Calculated properties

Crystal & Symmetry & System & Theory & Mean distance to the nearest neighbour [Å] & Height between the outermost atoms [Å] & Mean spacing of the layers [Å] \\
\hline
Mo4S5Se2Te & Pm & 2D slab, layer count 3 & HSE06+D3 & 2.423 & 16.88 & 6.611 \\